Simulation summary

formula	system	functional	remark	zero-point energy correction to the forward activation energy, with hydrogen [eV]	ZPE correction to the forward barrier (D) [eV]	ZPVE correction to the reverse reaction barrier with H [eV]	zero-point energy correction to the reverse barrier for deuterium [eV]	ΔE_ZPE (reaction, H) [eV]	ZPE correction to ΔE_rxn with D in place of H [eV]
a regular Si-Si bond near the interface of SiO2 on relaxed Si0.5Ge0.5(001)	0.7 Å into the Si0.5Ge0.5 from interface 2, total charge 0, reaction: Si-Si + H2O → Si-OH + H-Si	r2SCAN	one path at one site in one model; only H's modes are counted; not checked against measurements	-0.196	-0.139	-0.092	-0.065	-0.104	-0.073
an N dangling bond (backed by two Si) near the interface of SiO2 on Si3N4	4.9 Å into the amorphous Si3N4 from interface 1, total charge +1, reaction: N-H → bare N + H on a nearby anion	r2SCAN	one path at one site in one model; the products have a lower arrangement; only H's modes are counted; not checked against measurements	-0.132	-0.094	-0.148	-0.104	0.015	0.011
O-vacancy defect near the interface between HfO2 and Ge(001)	0.4 Å into the amorphous HfO2 from interface 1, the upper (001) face of Ge against HfO2, total charge 0, reaction: the O vacancy + H2 → 2 H on its cations	r2SCAN	one path at one site in one model; the bonds that change differ from those named; only H's modes are counted; not checked against measurements	-0.033	-0.023	-0.039	-0.028	0.006	0.004
near-interface Si dangling bond with three Si back-bonds at HfO2/Si(001)	0.7 Å into the Si from interface 2, the lower (001) face of Si against HfO2, total charge 0, reaction: Si-H + H2O → Si-OH + H2	r2SCAN	one path at one site in one model; an end point may not be fully relaxed; more than one step, with one saddle converged; the path dips below its end; only H's modes are counted, with one too many at the saddle; not checked against measurements	-0.010	-0.007	0.154	0.109	-0.164	-0.116
O-vacancy defect near the interface between Si4O5N2 and Si(001)	4.7 Å into the amorphous Si4O5N2 from interface 1, total charge 0, reaction: among the atoms of Si-Si + HF, a step that breaks F-H and forms Si-H and Si-F	r2SCAN	one path at one site in one model; a more direct path may be much lower; the start is hardly a minimum; may include a change elsewhere in the stack; the reactants have a lower arrangement; the products have a lower arrangement; only H's modes are counted, with one too many at the saddle; not checked against measurements	-0.016	-0.012	0.028	0.020	-0.045	-0.032
vacant O site near the interface of the HfO2/SiO2 stack on the (110) face of Si	0.4 Å into the amorphous SiO2 from interface 3, the second interface of SiO2 with HfO2, total charge 0, reaction: Si-Si + H2 → Si-H + H-Si	r2SCAN	one path at one site in one model; the reactants have a lower arrangement; only H's modes are counted; not checked against measurements	-0.051	-0.036	-0.152	-0.108	0.101	0.072
Si dangling bond back-bonded to one Ge, one O and one Si near the interface of HfO2/SiO2 on Si0.5Ge0.5(001) pseudomorphically strained to Si	0.7 Å into the Si0.5Ge0.5 from interface 1, the upper (001) face of Si0.5Ge0.5 against SiO2, total charge 0, reaction: Si• + NH3 → Si-NH2 + H	r2SCAN	one path at one site in one model; the released atom ends up bonded, not free; only H's modes are counted; not checked against measurements	-0.265	-0.188	-0.160	-0.113	-0.105	-0.074
V_O near the a-HfO2/a-SiO2 interface, model 2	0.6 Å into the amorphous SiO2 from interface 1, total charge 0, reaction: the O vacancy + H2 → 2 H on its cations	r2SCAN	one path at one site in one model; the bonds that change differ from those named; only H's modes are counted; not checked against measurements	0.029	0.021	-0.085	-0.060	0.115	0.081